{"compound": "Ge7SeTe6", "space_group": "R3", "system": "-3.6% biaxial strain in the (0001) plane", "method": "r²SCAN", "ε_zz (z normal to the (0001) plane) [%]": 6.795}
{"compound": "Nb5MoC3N3", "space_group": "P3m1, No. 156", "system": "+0.75% biaxial strain in the (0001) plane", "method": "r²SCAN", "ε_zz (z normal to the (0001) plane) [%]": -0.414}
{"compound": "HfNb2VC4", "space_group": "R3m", "system": "+1% biaxial strain in the (0001) plane", "method": "PBE", "ε_zz (z normal to the (0001) plane) [%]": -0.663}
{"compound": "tantalum tungsten molybdenum nitride (Ta2W2MoN5)", "space_group": "P3m1, No. 156", "system": "+0.8% biaxial strain in the (0001) plane", "method": "PBEsol", "ε_zz (z normal to the (0001) plane) [%]": -0.468}
{"compound": "α-MgCl2", "system": "+2.4% biaxial strain in the (0001) plane", "method": "PBE+D3(BJ)", "ε_zz (z normal to the (0001) plane) [%]": -1.575}
{"compound": "4H-Ag", "space_group": "P63/mmc", "system": "-1.2% biaxial strain in the (0001) plane", "method": "PBEsol", "ε_zz (z normal to the (0001) plane) [%]": 0.997}
{"compound": "Mg2Zn3O5", "space_group": "R3m", "system": "+0.8% biaxial strain in the (0001) plane", "method": "PBEsol", "ε_zz (z normal to the (0001) plane) [%]": -0.615}
{"compound": "copper zinc germanide (Cu6ZnGe)", "space_group": "P-6m2, No. 187", "system": "+0.8% biaxial strain in the (0001) plane", "method": "PBEsol", "ε_zz (z normal to the (0001) plane) [%]": -0.567}